First-principles data

| Formula | Case | Functional | Remark | Initial-state O 1s binding-energy shift (relative to its element's mean in the defect-free film) [eV] | Initial-state O 1s binding-energy shift (relative to the same atom without the defect) [eV] |
|---|---|---|---|---|---|
| InGaZnO4 (amorphous) | O atom (bonded to 1 In and 2 Ga; 2.81 Å from the defect) at an O vacancy (charge +2; the missing O was bonded to 1 In, 2 Ga and 1 Zn; nearest metals In at 2.3 Å, Zn at 2.3 Å, Ga at 2.4 Å, Ga at 2.7 Å and Ga at 2.9 Å) | r²SCAN | not checked against measurements; a learned potential made the glass; includes a lasting rearrangement of the glass; without the cell's charged background, about 0.2 eV higher per unit of positive charge; with the core hole its sign may differ | -0.31 | 0.25 |